Computed values

2×1-reconstructed Si(001), otherwise H-terminated, reaction P(SiH3)3(g) → P(SiH3)2* + SiH3* (dissociative adsorption) at the two atoms of one dimer (bare Si and bare Si), 2.36 nm² simulation cell; r2SCAN+rVV10; P-Si bond length of the newly formed bond in the product 2.28 angstrom; Si–Si distance for the bond formed in the reaction, in the product 2.34 angstrom